Calculated properties

Q: What does r2SCAN give for Ge in Si(001) at −3% strain under Sb at Δμ = −0.07 eV?
A: The specific surface energy is 0.410 J/m^2, the chemical potential at which the surface clears is -0.987 eV, the distance to the nearest phase transition is 0.92 eV and the segregation energy E_seg is -0.0563 eV.

Task: estimate the r2SCAN meta-GGA result for Sn in Si(001) (Δμ_Cl = −0.06 eV).
Answer: specific surface energy 0.438 J/m^2, distance to the nearest phase transition 0.94 eV and segregation energy E_seg -0.110 eV

Task: estimate the r2SCAN meta-GGA result for Sn in Ge(001) at +4% strain under Br at Δμ = −0.48 eV.
Answer: specific surface energy 0.662 J/m^2, distance to the nearest phase transition 0.36 eV and segregation energy E_seg -0.211 eV